KSc2Os(001) surface (P4/nmm) / r²SCAN / workfunction 2.0 eV
Ta2ReZn(110) surface (Fm-3m) / GGA-PBEsol / workfunction 4.6 eV